DFT results

PBEsol on HSE06 geometries gives interstitial C (charge 0; 2.4 Å into the 4H-SiC from the interface at the C face (000-1) of 4H-SiC; nearest its centre are C at 0.0 Å, C at 1.4 Å and C at 1.5 Å) in a stack of SiO2 on the polar faces of 4H-SiC (remark: atoms' shifts narrowly missed their lab check; one small model of the interface) a C 1s ΔBE due to the defect (initial state, single atom, r = 1.4 Å from the defect centre) of 0.56 eV, a C 1s ΔBE due to the defect (initial state, single atom, r = 1.5 Å from the defect centre) of -1.22 eV, a Si 2p ΔBE due to the defect (initial state, single atom, r = 1.9 Å from the defect centre) of 0.12 eV, a Si 2p ΔBE due to the defect (initial state, single atom, r = 2.2 Å from the defect centre) of 0.58 eV, a Si 2p ΔBE due to the defect (initial state, single atom, r = 2.5 Å from the defect centre) of -0.06 eV and a C 1s ΔBE due to the defect (initial state, single atom, r = 2.5 Å from the defect centre) of -0.34 eV.